Calculated properties

Formula  Case  Functional  Remark  Adsorption-induced vacuum level shift ΔE<sub>vac</sub> (relative to the surface without adsorbate) [eV]
Si<sub>0.5</sub>Ge<sub>0.5</sub>(100) passivated with OH on the Si end and H on the Ge end of every dimer, switching sides from one dimer to the next in the row  adsorbed product of the step O-H* + WF6 → O-WF5* + HF, adsorbed at an areal density of 0.82/nm²  r²SCAN on r²SCAN+rVV10 geometries  one random arrangement of the alloy; the product may have lower forms  0.88
hydroxylated rutile SnO2(110), with 4.7 terminal OH and 4.7 bridging OH per nm²  adsorbed product of the step O-H* + TiCl4 → O-TiCl3* + HCl, coverage 0.78 per nm²  r²SCAN on r²SCAN+rVV10 geometries  the product may have lower forms  0.94
surface-hydroxylated anatase TiO<sub>2</sub>(001) (4.7 OH_t/nm²)  adsorbed product of the step O-H* + TiBr4 → O-TiBr3* + HBr, adsorbed at an areal density of 0.78/nm²  r²SCAN on r²SCAN+rVV10 geometries  the real surface's full reconstruction is left out; the product may have lower forms  0.45
pristine GaN(10-10)  intact adsorbed NH3, adsorbed at an areal density of 1.01/nm²  r²SCAN on r²SCAN+rVV10 geometries  -  -0.92
hydroxyl-covered wurtzite-type ZnO(0001) bearing 5.6 bridge-bonded OH groups per square nanometer  reacted AlMe3 (split into C2H6Al (on O) and CH3 (on Zn)), adsorbed at an areal density of 0.92/nm²  r²SCAN on r²SCAN+rVV10 geometries  the slab has an unscreened polarization field; other products may be lower  1.60
dimerized Si(100) (2×1) fully covered by NH<sub>2</sub>/H pairs, one per dimer, with the NH<sub>2</sub> groups in line along one side of the row  intact adsorbed GaMe3, adsorbed at an areal density of 0.85/nm²  r²SCAN on r²SCAN+rVV10 geometries  -  0.62
pristine AlN(10-10)  reacted AsH3 (split into AsH2 (on Al) and H (on N)), adsorbed at an areal density of 1.08/nm²  r²SCAN on r²SCAN+rVV10 geometries  other products may be lower  -0.14
pristine GaAs(110)  reacted SiH2I2 (split into H2ISi (on As) and I (on Ga)), adsorbed at an areal density of 0.74/nm²  r²SCAN on r²SCAN+rVV10 geometries  other products may be lower  0.01
monoclinic ZrO<sub>2</sub>(-111) hydroxylated to 4.5 bridged OH groups/nm²  intact adsorbed ZrCp(NMe2)3, adsorbed at an areal density of 0.75/nm²  r²SCAN on r²SCAN+rVV10 geometries  partly dissociated, with a bond stretched by over 18%; a bond of the surface opens  0.14